With DFT (PBEsol), we obtain for Co₂Ga₄Zr₃(110) (#12) (14.9 Å thick) a calculated band gap of 0.00 eV.

Calculations on Mo₄Nb(010) (#69) (4.5 Å thick) with HSE06 hybrid DFT (remark: doubtful: it includes the strain energy of another functional's geometry) yield a surface energy of 2.94 J/m².